Calculated properties

* TiZr3Se4Te4, isolated sheet: PBEsol+SOC (remark: doubtful) WF 5.00 eV
* ReMo2S3Se3, isolated sheet, -2% biaxial strain in its plane: PBE (remark: doubtful) WF 3.97 eV
* PbNbPCl, isolated sheet: BLYP (remark: doubtful) WF 3.43 eV
* GeSe2, isolated sheet: WC WF 5.60 eV
* HfSnS2Se2, isolated sheet: PBEsol (remark: doubtful) WF 5.92 eV
* MoTaSe4, isolated sheet, +1% uniaxial strain in its plane, at right angles to a shortest lattice vector: SCAN WF 5.63 eV
* ordered Zr0.5Ti0.5Te2, isolated sheet, +1.5% biaxial strain in its plane: PBEsol WF 4.95 eV
* ScGeInTe4, isolated sheet: r2SCAN (remark: doubtful) WF 5.17 eV
* GeSb2Se4, isolated sheet: PBE (remark: doubtful) WF 4.83 eV
* HfSTe, isolated sheet, -1.2% biaxial strain in its plane: PBEsol (remark: doubtful) WF 4.64 eV
* Ca2CuO2Br2, sheet: PBE WF 5.68 eV
* SnVS4, isolated sheet, +2% uniaxial strain in its plane, at right angles to a shortest lattice vector: PBE WF 5.94 eV
* PdBr2, sheet, on the lattice of NiBr2: r2SCAN WF 5.51 eV
* CrMnS2Br2, isolated sheet: r2SCAN (remark: doubtful) WF 5.56 eV
* SbNbTe4, isolated sheet, +3% uniaxial strain in its plane, at right angles to a shortest lattice vector, other dimensions held: PBEsol WF 4.50 eV
* Sn2Zr2SSe7, isolated sheet: WC WF 5.86 eV